Calculated properties

When InAl<sub>3</sub>AsSb<sub>3</sub> (space group Cm, #8) (pressurized to 1 GPa) is calculated with r2SCAN, the minimum optical phonon frequency ω<sub>min</sub> at the Γ point (imaginary modes negative) is 40.71 cm⁻¹.
When Fe<sub>5</sub>Sn (space group Cmmm, #65) is calculated with PET-OMat-S (machine-learned potential), the minimum optical phonon frequency ω<sub>min</sub> at the Γ point (imaginary modes negative) is 93.63 cm⁻¹.
When MgHgZnSSe2 (space group Cc) is calculated with r2SCAN, the calculated density is 5.366 g cm⁻³, the average nearest-neighbor distance is 2.450 Å, the length of lattice vector a is 7.141 Å, the b-axis length is 12.41 Å, the c-axis lattice parameter is 7.161 Å and the β angle of the conventional unit cell is 110.5 deg.
We ran rev-vdW-DF2 on Cs<sub>2</sub>Ag<sub>2</sub>HfS<sub>4</sub> (space group C222, #21) and found that its mean atomic volume is 28.9 Å³/atom.
When Hf<sub>5</sub>Cu (space group P4/mmm, #123) is calculated with PBEsol, the D(E) averaged from about 0.2 eV below to about 0.2 eV above E<sub>F</sub> is 1.092 states/eV per atom, the G<sub>H</sub> is 51.78 GPa, the Hill-averaged Young's modulus is 135.3 GPa, the c<sub>11</sub> is 193.5 GPa, the c<sub>12</sub> is 65.17 GPa and the c<sub>13</sub> is 93.91 GPa.
We ran OFR2 on In2Al5N4As3 (space group Cm) and found that its D(E) averaged from about 0.4 eV below to about 0.4 eV above E<sub>F</sub> is 0.097 states/eV per atom.
We ran r2SCAN on SrTaP<sub>2</sub>O<sub>8</sub> (space group C2/m, #12) (-2% isotropic strain within the (001) plane) and found that its mean atomic volume is 13.3 Å³/atom.
When Pb<sub>2</sub>ZnSn<sub>3</sub>Se<sub>6</sub> (space group C2/m, #12) is calculated with MACE-MPA-0 (machine-learned potential) (remark: without LO-TO splitting), the highest Γ-point phonon frequency is 249 cm⁻¹.